Task: estimate the DFT (PBEsol) result for the (100) K2HgO2 surface (space group I4/mmm, tetragonal) (7.8 Å thick).
Answer: valence band maximum below the vacuum level 2.85 eV

Q: What does DFT-LDA give for a neutral W vacancy in a sheet of WS2 (under +1.2% of biaxial strain in its plane, 36-atom cell)?
A: The valence band maximum below the vacuum level is 5.84 eV.

Q: What does DFT (PBE) give for the (010) Li4Cl3Br surface (space group C2/m, monoclinic) (3.6 Å thick)?
A: The valence band maximum below the vacuum level is 7.03 eV.

Q: What does SCAN give for a (110) surface slab of InAs (roughly 11 angstroms thick)?
A: The valence band maximum below the vacuum level is 5.04 eV.

Task: estimate the DFT-LDA result for the (110) B1 AlN surface (7.2 Å thick).
Answer: valence band maximum below the vacuum level 4.67 eV
Measurements on AlN (P63mc) find an ionisation energy of 9.5 eV (air-exposed epitaxial film, unchanged after sputter and anneal, synchrotron ARUPS).

Q: What does DFT (PBE) give for the (100) Ca2Sb surface (space group I4/mmm, tetragonal) (4.7 Å thick)?
A: The valence band maximum below the vacuum level is 1.65 eV.

Task: estimate the PBEsol+D3(BJ) result for the (010) Ga2AlPAs2 surface (space group Cm, monoclinic) (5.9 Å thick).
Answer: valence band maximum below the vacuum level 5.32 eV

Q: What does PBE0@PBE give for a 2D sheet of MoW3S4Te4 (remark: doubtful)?
A: The valence band maximum below the vacuum level is 6.31 eV.

Q: What does hybrid DFT (HSE06) give for the (111) surface of diamond cubic Si (space group Fd-3m) (9.4 Å film, hydrogen-capped)?
A: The valence band maximum below the vacuum level is 5.19 eV.

Q: What does DFT (r2SCAN) give for the (100) In5PAs4 surface (space group I-4m2, tetragonal) (6.5 Å thick)?
A: The valence band maximum below the vacuum level is 5.17 eV.

Task: estimate the DFT (PBE) result for the (11-20) CuPt-type Ga2AsSb surface (6.4 Å thick).
Answer: valence band maximum below the vacuum level 4.80 eV

Task: estimate the DFT-LDA result for a 2D sheet of 2H-SnS2 (2-layer).
Answer: valence band maximum below the vacuum level 6.89 eV
Measurements on SnS2 (P-3m1) find an ionisation energy of 6.44 eV (single crystal, 300 K, slight surface contamination, possible band bending, XPS).